Compound & Space group & Functional & Result \\
\hline
CuHBS3O12 & P-1 & r²SCAN+U & computed minimum direct band gap 2.56 eV \\
MgAcRbSe3 & P21/m & r²SCAN+rVV10 & computed minimum direct band gap 3.08 eV; computed band gap in the presence of spin-orbit coupling 2.96 eV \\
RbNbO5AsCl & P4/nmm & hybrid DFT (HSE06) & computed minimum direct band gap 4.83 eV; computed band gap in the presence of spin-orbit coupling 4.80 eV \\
Au2SrF8 & Pnnm & hybrid DFT (HSE06) & computed minimum direct band gap 4.76 eV; computed band gap in the presence of spin-orbit coupling 4.56 eV; computed direct gap E_g,dir with spin-orbit coupling included 4.60 eV \\
La2SiO4(CN2) & P-1 & hybrid DFT (HSE06) & computed minimum direct band gap 5.20 eV; computed band gap in the presence of spin-orbit coupling 5.19 eV \\
CsK2Br3 & P-3m1 & hybrid DFT (HSE06) & computed minimum direct band gap 5.55 eV; computed band gap in the presence of spin-orbit coupling 5.38 eV; computed direct gap E_g,dir with spin-orbit coupling included 5.38 eV \\
AlVO4 & P-1 & hybrid DFT (HSE06) & computed minimum direct band gap 4.75 eV; computed band gap in the presence of spin-orbit coupling 4.72 eV \\
VK3F6 & C2/m & hybrid DFT (HSE06) & computed minimum direct band gap 3.70 eV \\
ScKSiS4 & P21 & hybrid DFT (HSE06) & computed minimum direct band gap 3.42 eV; computed band gap in the presence of spin-orbit coupling 3.37 eV \\
NO6Cl & C2/c & hybrid DFT (HSE06) & computed minimum direct band gap 3.87 eV; computed band gap in the presence of spin-orbit coupling 3.85 eV \\
Rb2KNiF6 & I4/mmm & hybrid DFT (HSE06) & computed minimum direct band gap 3.09 eV \\
InAuS2 & P2/c & hybrid DFT (HSE06) & computed minimum direct band gap 1.88 eV; computed band gap in the presence of spin-orbit coupling 1.39 eV; computed direct gap E_g,dir with spin-orbit coupling included 1.79 eV \\
NaBaP3O9·3H2O & P-1 & DFT (r2SCAN) & computed minimum direct band gap 6.10 eV \\
SnNaRbF6 & P-31c & DFT (r2SCAN) & computed minimum direct band gap 6.56 eV; computed band gap in the presence of spin-orbit coupling 6.53 eV \\
RbKPaCl6 & P-31c & hybrid DFT (HSE06) & computed minimum direct band gap 3.48 eV \\
RbLiTeCl6 & P312 & r²SCAN+rVV10 & computed minimum direct band gap 3.33 eV; computed band gap in the presence of spin-orbit coupling 2.96 eV \\